DFT results

With MACE-MPA-0 (machine-learned potential), we obtain for A15 Nb3Pt (Pm-3n) a G_VRH of 90.79 GPa, a polycrystalline Young's modulus (Hill) of 236.7 GPa, a c11 of 351.3 GPa, a c12 of 125.8 GPa, a c44 of 78.51 GPa and a VRH Poisson's ratio of 0.304.